First-principles data

| Compound | Symmetry | Case | Functional | Result |
|---|---|---|---|---|
| orthorhombic Be₄Al₅V₃O₁₆ | Pmn2₁, No. 31 | - | r2SCAN+U | formation energy from the elements -3.08 eV/atom |
| rhombohedral MnIr₃ | R3̄m, No. 166 | (101̄7) surface plane | r²SCAN | specific surface energy 2.50 J m⁻² |
| cubic V₂SiO₄ | Fd3̄m, No. 227 | transition: Néel | r2SCAN fit to orders | mean-field T_N from exchange constants fitted to magnetic orderings 855 K; paramagnetic Curie temperature θ_p by total-energy mapping of magnetic orders -2595 K |
| Sc3CoC4 | Immm | (112) surface | r²SCAN | vacuum work function 3.32 eV |